Simulation summary

cubic Ni4MnGe3 (space group Im-3m, no. 229) by optB86b-vdW (remark: not the ground state) → density of states within about 0.2 eV of the Fermi energy 0.619 states/eV per atom, spin polarization near EF -6.82 %, maximum local spin moment 3.349 Bohr magnetons
tetragonal Ti4AuAg (space group P4/mmm, no. 123) by DFT (LDA) → density of states within about 0.2 eV of the Fermi energy 0.623 states/eV per atom
tetragonal AuGeP2 (space group I-42d, no. 122), fixed CuGeP2 cell by WC → density of states within about 0.2 eV of the Fermi energy 0.456 states/eV per atom
MgNbCu4 (space group F-43m), on the lattice of MgZrCu4 by DFT-HSE06 → density of states within about 0.2 eV of the Fermi energy 0.608 states/eV per atom
C40 VSi2 (space group P6222), +2.25% shear strain between [11-20] and [1-100] by SOGGA → density of states within about 0.2 eV of the Fermi energy 0.587 states/eV per atom, energy relative to the unstrained structure 3.445 meV per atom, shear stress component 3.952 GPa
TaNb3Sn2 (space group Amm2) by DFT-r2SCAN → density of states within about 0.2 eV of the Fermi energy 0.415 states/eV per atom
orthorhombic Y2PdCdAl4 (space group Amm2, no. 38) by LAK → density of states within about 0.2 eV of the Fermi energy 0.349 states/eV per atom
tetragonal AuCu3Hg4 (space group P4/mmm, no. 123) by WC → density of states within about 0.2 eV of the Fermi energy 0.270 states/eV per atom